Computed values

| Crystal | Case | Functional | Remark | Result |
|---|---|---|---|---|
| substrate-free HfO2 film with a thickness of 8 cation layers, cut parallel to the (101) plane of the polar Pca21 crystal | polar along c, added NH2⁻/H⁺ ion pairs at 1 per 36 Å² cell, anion on the positive face and cation on the negative | r2SCAN+rVV10 | not checked against measurements | interplanar spacing of cation planes 1 and 2, indexed from the surface the polarization points toward 1.645 angstrom; interplanar spacing of cation planes 2 and 3, indexed from the surface the polarization points toward 1.854 angstrom; interplanar spacing of cation planes 3 and 4, indexed from the surface the polarization points toward 1.818 angstrom; interplanar spacing of cation planes 4 and 5, indexed from the surface the polarization points toward 1.819 angstrom; interplanar spacing of cation planes 5 and 6, indexed from the surface the polarization points toward 1.783 angstrom; interplanar spacing of cation planes 6 and 7, indexed from the surface the polarization points toward 1.912 angstrom |
| slab model of the tetragonal ZrO2 (101) surface (P42/nmc, free-standing, 5 cation layers) | Miller indices referred to a 3.6 × 3.6 × 5.2 Å cell, 1 H2O adsorbed per 45 Å² surface cell on each side | r2SCAN+rVV10 | not checked against measurements | interlayer spacing between cation layers 1 and 2 (numbered from the surface, averaged over both faces) 2.944 angstrom; interlayer spacing between cation layers 2 and 3 (numbered from the surface, averaged over both faces) 2.958 angstrom |